Computed values

At the DFT-r2SCAN level, sulfur on the phosphorus sublattice at the P-core 30° Shockley partial dislocation in InP (indium(III) phosphide) [F-43m] (Burgers vector 1/6⟨112⟩, line along ⟨110⟩, glide plane (111), core structure: glide set, with its core atoms paired along the line, one defect per 16.7 Å of line) shows a dNN(S) at the dislocation core, q = +1 of 2.59 Å, a Löwdin charge on S at the dislocation core in charge state +1 of -0.27 e, a distance of the lowest-energy site from the dislocation core centre, charge state +1 of 4.1 Å and an excess Voronoi volume of its most stable site in the clean dislocation core, for charge state +1 of -5.0 %.